formula	space group	case	method	remark	ΔE_sub [eV]
NiAl	I41/amd	Ga substituting for Al, 1 in 18	PET-OMat-S (machine-learned potential)	-	0.45
spinel ZnGa2O4	Fd-3m	As substituting for Ga, 1 in 8	PBEsol+D3(BJ)	doubtful: it includes the strain energy of another functional's geometry	3.54
La3Rh2	R-3	Hf substituting for La (4-fold site), 1 in 18	r²SCAN	-	0.60
TaTe4 (tantalum telluride)	C2/c	substitutional As on the Ta site (As_Ta), on 1 of 6 sublattice sites	GGA-PBEsol	-	2.19